DFT results

Formula  Space group  System  Method  Remark  Electron affinity [eV]  expt.
In3Al2NP4(010) slab  Cm, monoclinic  t_film = 5.9 Å  LDA  -  4.8  -
rubidium iridium telluride (RbIrTe2)  R-3m, rhombohedral  (11-20) surface plane, t_film = 8.2 Å  GGA-PBEsol  -  3.1  -
MgCu2GeSe4(100) slab  I-42m, tetragonal  t_film = 5.7 Å  r2SCAN+D3(BJ)  -  3.5  -
Cu2O  P43212  (101) surface, 7.0 Å film  r2SCAN+D3(BJ)-ATM  doubtful: the cells may differ in a second way, such as a distortion that only some of them made, so their differences needn't come from the stated change  4.4  Cu2O (cuprite, Pn-3m): electron affinity = 3.1 eV (300 K, approximate)
ordered Hg0.5Zn0.5Te(100) slab  Pmn2_1, orthorhombic  t_film = 4.4 Å  mBEEF  -  3.7  -
AuCuSeS3(001) slab  P2_1/m, monoclinic  t_film = 15.3 Å  HSE03+SOC  -  4.4  -
In2Al2N3P  P3m1  (11-20) surface, 5.1 Å film  GGA-PBEsol  -  4.4  -
lead tin sulfide (Pb3SnS4)  C2/m, monoclinic  (010) surface plane, t_film = 4.1 Å  r²SCAN  -  3.1  -
ZnAl4As4Se(11-20) slab  R3m, rhombohedral  t_film = 6.0 Å  vdW-DF3-opt2  -  5.0  -
InGaSeTe  P3m1  sheet, 2 layers  TASK  doubtful  4.4  -
Cd2GeSe4(101) slab  I-42m, tetragonal  t_film = 10.5 Å  r²SCAN  -  4.1  -
rubidium lithium iridium hydride (Rb2LiIrH6)  P-3m1, trigonal  (11-20) surface plane, t_film = 11.8 Å  r²SCAN  -  1.3  -